First-principles data

Q: What does HSE give for the (100) surface of Cu2 Ge1 Pd6 [C2/m] (slab thickness = 8.0 Å) (remark: doubtful: it includes the strain energy of another functional's geometry)?
A: The surface energy σ is 1.43 J/m2.

Task: estimate the MACE-MPA-0 (machine-learned potential) result for the (0001) surface of C40 niobium disilicide [P6₂22] (slab thickness = 6.6 Å).
Answer: surface energy σ 1.93 J/m2

Task: estimate the HSE result for a neutral Al-on-Ti antisite in Ti2MoAl [P4/mmm] (32-atom cell, from the pure elements) (remark: doubtful: it includes the strain energy of another functional's geometry).
Answer: energy of formation 0.45 eV

Q: What does HSE give for Ba1 Ga2 Ir1 Pt1 [P4/nmm]?
A: The D(E) averaged from about 0.4 eV below to about 0.4 eV above E_F is 0.370 states/eV per atom.

Q: What does r²SCAN give for a neutral La vacancy in LaLuO3 [R-3] (30-atom cell)?
A: The mean radial displacement of the defect's first coordination shell (positive outward) is 0.375 Å and the max. displacement of host atoms is 0.552 Å.

Q: What does r²SCAN give for Ta_W in barium zinc tungstate [Fm-3m] (on 1 of 4 sublattice sites) (remark: doubtful)?
A: The ΔE_sub is -0.28 eV.

Q: What does rMS-RPBEl give for Pd5AuAl6 [P2/m]?
A: The D(E) averaged from about 0.4 eV below to about 0.4 eV above E_F is 0.269 states/eV per atom.

Task: estimate the PET-MAD-S 1.6 (machine-learned potential) result for SrLa4Ag5 [P4/mmm].
Answer: heat of formation -0.26 eV/atom